Computed values

With PET-MAD-S 1.6 (machine-learned potential), we obtain for Ag3GeF7 in R3m a G_VRH of 15.87 GPa, an isotropic Young's modulus in the Voigt–Reuss–Hill (VRH) scheme of 43.99 GPa, a C11 of 92.91 GPa, a C12 of 51.87 GPa, a C13 of 52.82 GPa and a C33 of 81.58 GPa.

Calculations on the Cu-Au-Sn compound Cu₂AuSn in P4/mmm with PET-OMat-S (machine-learned potential) yield a G_VRH of 20.06 GPa, an isotropic Young's modulus in the Voigt–Reuss–Hill (VRH) scheme of 56.56 GPa, a ν (Hill average) of 0.409, a longitudinal sound velocity vl (polycrystalline) of 3.392 km/s, a transverse acoustic velocity vT in polycrystalline form of 1.328 km/s and a ΘD (elastic) of 177.3 K.

With PET-OMat-S (machine-learned potential), we obtain for Ag₂BiK₃NaSb in P1 a G_VRH of 7.06 GPa, an isotropic Young's modulus in the Voigt–Reuss–Hill (VRH) scheme of 18.48 GPa, a highest Γ-point phonon frequency of the simulation cell of 172.9 cm^-1, an energy per atom referenced to the Pm-ordered phase with 48% unlike pairs of 0.365 meV per atom, a ν (Hill average) of 0.309 and a longitudinal sound velocity vl (polycrystalline) of 2.478 km/s.

Calculations on Se₄SiZn₂ in Fd-3m with LDA yield a G_VRH of 26.48 GPa, an isotropic Young's modulus in the Voigt–Reuss–Hill (VRH) scheme of 71.87 GPa, a C11 of 100.5 GPa, a C12 of 75.67 GPa, a C44 of 43.70 GPa and a ν (Hill average) of 0.357.

Calculations on Bi4As2O3 in P-3m1 with SevenNet-l3i5+D3(BJ) (machine-learned potential) yield a G_VRH of 5.49 GPa, an isotropic Young's modulus in the Voigt–Reuss–Hill (VRH) scheme of 16.11 GPa, a C11 of 108.1 GPa, a C12 of 105.0 GPa, a C13 of 54.94 GPa and a C33 of 89.92 GPa.

Calculations on Cs6RbKAg4P4 in Cm with PET-OMAD-S (machine-learned potential) yield a G_VRH of 8.47 GPa, an isotropic Young's modulus in the Voigt–Reuss–Hill (VRH) scheme of 22.03 GPa, a ν (Hill average) of 0.301, a longitudinal sound velocity vl (polycrystalline) of 2.494 km/s, a transverse acoustic velocity vT in polycrystalline form of 1.331 km/s and a ΘD (elastic) of 139.3 K.

With PET-OMat-S (machine-learned potential), we obtain for the iron aluminum germanide Fe₃Al₂Ge in P-3m1 a G_VRH of 90.38 GPa, an isotropic Young's modulus in the Voigt–Reuss–Hill (VRH) scheme of 230.9 GPa, a C11 of 312.4 GPa, a C12 of 114.0 GPa, a C13 of 92.96 GPa and a C33 of 332.8 GPa.

With SevenNet-l3i5 (machine-learned potential), we obtain for the lanthanum cadmium silver silicide LaCdAg₃Si₂ in Amm2 a G_VRH of 22.92 GPa, an isotropic Young's modulus in the Voigt–Reuss–Hill (VRH) scheme of 63.22 GPa, a ν (Hill average) of 0.379, a longitudinal sound velocity vl (polycrystalline) of 3.970 km/s, a transverse acoustic velocity vT in polycrystalline form of 1.751 km/s and a ΘD (elastic) of 216.7 K.